According to HSE12s, SrZn2GaSi (I4mm) (+2.4% uniaxial strain along [100], other dimensions held) has a theoretical bandgap energy of 0.00 eV.
According to GGA-PBEsol, ZnGa2Te4 (P-42m) has a theoretical bandgap energy of 0.61 eV. When ZnGa2Te4 (defect chalcopyrite, I-4) is measured, the band gap is 1.35 eV (298 K, structure uncertain).
According to HSE12, Hf4InAl (P-6m2) has a theoretical bandgap energy of 0.00 eV.
At the rev-vdW-DF2 level, La3Al2 (Immm) (on the lattice of La3In2) shows a theoretical bandgap energy of 0.00 eV.